Computed values

Compound, Symmetry, Functional, Volume [Å³/atom]
B2AsSb, R3m, optB88-vdW, 16.3
LiCoGa2, Fm-3m, SevenNet-0 (machine-learned potential), 12.7